Computed values

We ran RPBE at r2SCAN's lattice on C incorporated on the Si sublattice paired with interstitial K in alpha-quartz silica (P3<sub>2</sub>21, trigonal) (charge 0, C1 symmetry, local vibrational mode: the 2nd highest of 3, in a phonon gap) (remark: its lab check passed, but had no case like this) and found that its harmonic frequency is 991 1/cm.
When the band of the Si-C stretch of CH3 bonded to Si (mixed with the rock of CH3 bonded to Si; 2 modes per cell) at the reacting site after the step O-H* + SiMe3(NMe2) → O-SiMe3* + HNMe2 on OH-terminated 4H-SiC(0001) (one OH per surface Si atom) (cell area 1.0 nm²) is calculated with r2SCAN+rVV10 (remark: an idealized termination; the product may have lower forms), the intensity-weighted band center in the harmonic approximation is 675 1/cm and the harmonic freq. (deuterated, H → D) is 568 1/cm.
When interstitial C paired with interstitial N in c-silicon (charge -1, Cs symmetry, local vibrational mode: the 3rd highest of 6) is calculated with r2SCAN, the harmonic frequency is 805 1/cm, the harmonic wavenumber for a supercell of 64 lattice sites with single-k-point sampling is 812 1/cm, the harmonic frequency with ¹³C substituted for ¹²C at the defect C atom is 783 1/cm and the harmonic LVM frequency ω with one ³⁰Si instead of ²⁸Si at a distance of 1.77 Å from the defect N atom is 800 1/cm.
When the band of the O-Si stretch of SiH2 bonded to Cl and O (one mode per cell) at the reacting site after the step O-H* + SiH2Cl2 → O-SiH2Cl* + HCl on (0001)-oriented α-Al<sub>2</sub>O<sub>3</sub> with a hydroxylated surface (15.3 bridging OH sites/nm²) (cell area 1.4 nm²) is calculated with r2SCAN+rVV10 (remark: such values missed their lab check in r2SCAN+rVV10; the product may have lower forms), the harmonic vibrational frequency is 967 1/cm and the harmonic freq. (deuterated, H → D) is 969 1/cm.
When the band of the scissor of NH2 bonded to Hf and Si (the higher in wavenumber of 2 such; one mode per cell) at the reacting site after the step N-H* + Hf(OMe)4 → N-Hf(OMe)3* + MeOH on (0001) surface of β-Si<sub>3</sub>N<sub>4</sub> bearing 6.0 NH<sub>2</sub> and 6.0 NH per square nanometer (cell area 1.5 nm²) is calculated with PBEsol (remark: such values missed their lab check in r2SCAN+rVV10; the product may have lower forms), the harmonic vibrational frequency is 1521 1/cm.
When W incorporated on the Hf sublattice paired with interstitial H in monoclinic hafnium oxide (P2<sub>1</sub>/c, monoclinic) (charge -1, C1 symmetry, local vibrational mode: the highest of 2, mainly a stretch of W-H) is calculated with RPBE at r2SCAN's lattice, the harmonic frequency is 2092 1/cm.